Computed values

According to PBE+U, Ag5Eu2Ga17Y4 in C2/m, monoclinic has an a-axis length of 16.21 Å, a cell length b of 4.378 Å, a c lattice constant of 16.35 Å and a cell angle beta (conventional cell) of 106.4 deg.